Calculated properties

| Formula | Space group | Theory | Remark | Result |
|---|---|---|---|---|
| ZnSnSbP (11-1) surface | Cc, No. 9 | DFT-r2SCAN | may be polar | surface formation energy 0.67 J/m2 |
| AsIO5 | Cc | DFT-HSE06 | - | calculated Eg (direct) 3.95 eV; calculated Eg (with SOC) 3.89 eV; calculated density 4.26 g/cc; ΔE vs. competing phases 38 meV per atom |